{"compound": "a vacancy of S in free-standing monolayer 2H-MoS2", "method": "HSE06", "remark": "not checked against measurements", "E_f (q = 0) vs. α-S [eV]": 2.91, "E_form of the neutral defect, Mo-rich [eV]": 1.45, "E_form of the neutral defect, S-rich [eV]": 2.91}
{"compound": "Sn-for-Se substitution in a freestanding 2H-phase WSe2 monolayer", "method": "r2SCAN+rVV10", "remark": "not checked against measurements", "formation energy when neutral (from α-Sn and solid Se) [eV]": 3.15}
{"compound": "Co on Te's site in free-standing monolayer 2H-MoTe2", "method": "r2SCAN+rVV10", "remark": "a lower bound, as the guest's own compounds aren't counted; not checked against measurements", "formation energy E_f of the neutral defect in the Mo-rich limit, relative to hcp Co [eV]": 2.92, "formation energy E_f of the neutral defect in the Te-rich limit, relative to hcp Co [eV]": 3.25}
{"compound": "an adatom of Li on free-standing monolayer 2H-WS2", "method": "HSE06", "remark": "depends on the cell's size; not checked against measurements", "neutral defect formation energy referenced to bcc Li [eV]": 0.25}